First-principles data

At the HSE06 level, Bi3ScO6 (R-3) shows a calculated band gap of 3.58 eV. At the HSE06 level, Na8Tl7Ni8SbF48 (P3) shows a calculated band gap of 3.02 eV. At the HSE06 level, Nd8P4S3 (C2/m) (remark: 4f levels left out) shows a calculated band gap of 0.00 eV. According to G0W0 with spin-orbit coupling, α-SnWO4 has a calculated band gap of 2.52 eV. Experiment gives it a band gap of 1.7 eV (α, approximate). At the HSE06 level, CaSeO3 (P21/c) shows a calculated band gap of 5.80 eV. At the HSE06 level, Rb2KAlP2 (Ibam) shows a calculated band gap of 1.64 eV. According to DD-r2SCANH with spin-orbit coupling, LuYO3 (Pnma) has a calculated band gap of 7.24 eV. According to HSE06 with spin-orbit coupling, BaGaBi2 (Cccm) has a calculated band gap of 0.00 eV. At the r2SCAN level, Li2BaSiS4 (I-42m) shows a calculated band gap of 3.13 eV. According to HSE06, SrSnO3 (R-3) has a calculated band gap of 4.51 eV. Experiment gives SrSnO3 (Pnma) an optical gap of 3.88 eV (298 K, direct allowed, undoped sample, UV-visible absorption). At the HSE06 level, HeSr3Al2O6 (I4/mmm) shows a calculated band gap of 5.16 eV. At the HSE06 level, Pr2InTe (Cmcm) (remark: 4f levels left out) shows a calculated band gap of 0.00 eV. At the HSE06 level, Sr2H2Te (I4/mmm) shows a calculated band gap of 2.36 eV. At the r2SCAN+rVV10 level, SrBe3O4 (P-62c) shows a calculated band gap of 4.53 eV. According to HSE06, ZnGeAsP (I212121) has a calculated band gap of 1.67 eV. At the HSE06+D3 level, NaNdTi2O6 (Pmn21) (remark: 4f levels left out) shows a calculated band gap of 3.89 eV.